Simulation summary

With DFT (r2SCAN), we obtain for the (100) face of L12 FePd3 (Pm-3m, no. 221) a surface formation energy of 1.85 J/m².